AM05 gives monoclinic Fe1 O2 Se2 Ta1 in P2/m (remark: doubtful: it includes the strain energy of another functional's geometry) an E_form of -1.18 eV per atom.
WC predicts that monoclinic As1 In5 P4 in Cm (remark: doubtful: it includes the strain energy of another functional's geometry) has an E_form of -0.22 eV per atom.
MACE-MPA-0 (machine-learned potential) predicts that trigonal Cd1 Pb2 Te3 in P-3m1 has an E_form of -0.39 eV per atom.
r2SCAN+D3(BJ) gives Nb3MoS7Se in P3m1 an E_form of -1.17 eV per atom.
PBE+U predicts that Sr2FeGe2O7 in P-421m has an E_form of -2.54 eV per atom.
LDA predicts that trigonal Hg1 Te6 Zn5 in P3m1 has an E_form of -0.35 eV per atom.
PBE+U gives monoclinic Cr3 Li2 O7 in P21/m an E_form of -2.05 eV per atom.
MACE-MPA-0 (machine-learned potential) gives Cr2Br5 in C2/c an E_form of -0.75 eV per atom.
r2SCAN predicts that RbLaOSe in Pmm2 has an E_form of -2.21 eV per atom.
PBE predicts that trigonal As2 B3 N1 in P3m1 has an E_form of 0.21 eV per atom.
PBE predicts that trigonal Cd1 O2 Zn1 in P3m1 has an E_form of -1.18 eV per atom.
AM05 predicts that cubic Heusler Mn3Ge in Fm-3m (remark: doubtful) has an E_form of -0.17 eV per atom.
r2SCAN predicts that hexagonal Cr1 Ge3 La1 in P63/mmc (moments aligned ferromagnetically) (remark: doubtful: it includes the strain energy of another functional's geometry) has an E_form of -0.48 eV per atom.
MACE-MPA-0 (machine-learned potential) predicts that cubic Hf1 Se2 in Fm-3m has an E_form of -0.97 eV per atom.
MACE-MPA-0 (machine-learned potential) gives monoclinic Co1 Ge1 Pt1 Si1 in Pm an E_form of -0.46 eV per atom.
PBEsol predicts that fluorite-type PtSn2 in Fm-3m has an E_form of -0.48 eV per atom.